Calculated properties

formula, space group, method, computed min. direct gap [eV]
cubic ordered BeTe0.25Se0.75, P-43m, HSE06@PBE, 2.795
trigonal WMoSe2Te2, P3m1, PBE+rVV10L, 1.205